First-principles data

compound	space group	case	method	total magnetic moment per cell [μ_B]
tetragonal Ge<sub>5</sub>SiN<sub>8</sub>	No. 82	neutral Ge-site vacancy (site 1 of 2), calculated in a cell of 28 atoms	PBE	4